r2SCAN+rVV10 gives a vacuum-separated HfO2 (-111) slab containing 6 cation layers and constructed from the monoclinic structure (space group P21/c) (2 Hf replaced by Lu in the middle of the film, with 1 O vacancy, per 44 Å² cell, no adsorbates) (remark: not checked against measurements) a solution energy (taking up bixbyite Lu2O3 and giving off monoclinic HfO2) of 0.800 eV per Lu and a magnitude of the doping-induced change in the vacuum-level step of 0.12 eV.